Calculated properties

compound & space group & case & functional & result & expt. \\
\hline
Zr3O & R32 & (0001) surface & r2SCAN & surface formation energy 1.94 J/m2 & - \\
Mg$_{2}$Cd$_{3}$Se$_{5}$ & No. 119 & P$_\text{Se}$ defect & r²SCAN+rVV10, against HSE06's band edges & acceptor level above the VBM 0.87 eV; energy separation between the deepest defect level and the nearest band edge 0.87 eV & - \\
(110)-oriented MgPdTe surface & No. 216 & - & r2SCAN & workfunction 3.93 eV & - \\
Sc$_{7}$ZrN$_{8}$ & No. 225 & - & r2SCAN & γ (most stable face and termination) 1.42 J/m2; electron work function for the energetically most favorable surface orientation and termination 2.48 eV & - \\
BiCuO2 & P21/m & (001) surface & r²SCAN+rVV10 & surface formation energy 0.34 J/m2 & - \\
LaNi$_{4}$Ge & No. 65 & - & r2SCAN & ρ$_{calc}$ 8.50 g/cc; decomposition energy ΔE$_{d}$ (compound minus competing phases) -4 meV atom⁻¹; cohesion energy 4.82 eV/atom; Fermi-level density of states 0.71 per eV per atom & - \\
MgAg6Al3 & P21/m & (31-1) surface & r2SCAN & surface formation energy 0.85 J/m2 & - \\
Fe$_{5}$Ni$_{7}$ & No. 123 & - & r2SCAN & magnetic moment 1.61 μB per atom & - \\
wurtzite MgSe & - & - & r2SCAN & high-frequency dielectric constant ε$_{∞}$ (r2SCAN) 4.24 & MgSe (rock salt, Fm-3m): electronic permittivity 5.9 \\
Sr$_{15}$Ge$_{17}$O$_{48}$ & No. 107 & no spin & r²SCANh & ρ$_{calc}$ 6.33 g/cc & - \\
(11$\bar{2}$4)-oriented CaZnSi surface & No. 194 & - & r2SCAN & surface formation energy 1.05 J/m2 & - \\
Fe$_{4}$GaAl$_{3}$ & No. 139 & - & r2SCAN & theoretical band gap 0.00 eV & - \\